Calculated properties

According to HSE06 ΔSCF, a Hf atom (bonded to 8 O at 2.01 to 2.80 Å; 2.2 Å into the amorphous HfO2 from the interface) in a stack of a-HfO2/a-In3GaZn2O8 stack (remark: atoms' shifts narrowly missed their lab check; one small model of the interface; the frozen core made Hf's shifts 21% too large in test molecules) has a ΔBE(Hf 4f) vs. the amorphous HfO2 interior mean of -0.42 eV.

According to DFT-r2SCAN, an Rh atom inserted into amorphous Ru50Ti50 (relaxation started from the biggest holes in the network, averaged over sites) (remark: this method missed its lab check; a learned potential made the glass; single hops understate the barrier to diffusion) has a single-hop diffusion barrier, easiest hop of 1.25 eV.

At the RPBE ΔSCF on r²SCAN+rVV10 geometries level, a C atom (in CO; bonded to O, and to 3 Ru of the surface) of the adsorbed product of the step Ru(dmbd)(CO)3 → Ru(dmbd)(CO)2* + CO* (dmbd = 2,3-dimethylbutadiene) on bare Ru(0001) (coverage 0.99 per nm²) (remark: not checked against measurements; the product may have lower forms) shows a chemical shift ΔEb of the C 1s photoelectron line, aligned to vacuum by adding the pre-adsorption work function and referred to C attached to O and Ru in gas-phase Ru(dmbd)(CO)3 of -2.87 eV.

According to PBE0-D3(BJ)/SMD//B3LYP-D4, the aqueous cleavage of the Si-O bond of Si(OH)3-OSiH3 (a cluster model of SiO2) by water (no further explicit waters, etchant at 1 mol/L, an alternative to the lowest path found, direct path with no adduct) (remark: this method missed its lab check) has a maximum Gibbs energy rise from the reactants or any minimum to a later transition state at 25 °C of 141.0 kJ mol⁻¹.